DFT results

crystal; space group; case; functional; result
Sr2RuSnO6; I4/m; V substituting for Ru, 1 in 4; GGA-PBEsol; "a 5.570 Å; unit-cell edge length c 8.069 Å; ⟨d_NN⟩ (dopant site, 6-fold coordination) 1.912 Å; change in average atomic volume -0.810 %"
ordered Mg₀.₄Zn₀.₆S; No. 160; Br on the S site (Br_S) (site 5 of 5), 6.67% Br doping; r²SCAN; "a 3.949 Å; unit-cell edge length c 47.86 Å; ⟨d_NN⟩ (dopant site, 4-fold coordination) 2.703 Å; change in average atomic volume 3.656 %"